Simulation summary

HSE06 run on wurtzite ZnO in P63mc, Ag on Zn's site, charge +1, spin 1, about Cs symmetry, nucleus: Zn with 4 O at 1.95 to 2.02 Å, 3.42 Å from the atom with the most spin, mean of 3 alike (remark: the isotropic part lacks core polarization) finished: zinc-67 hyperfine interaction along the principal axis of weakest coupling = -4.27 MHz, ⁶⁷Zn principal hyperfine coupling constant (intermediate in magnitude) = -4.72 MHz, largest-magnitude principal value of the ⁶⁷Zn hyperfine tensor = -5.99 MHz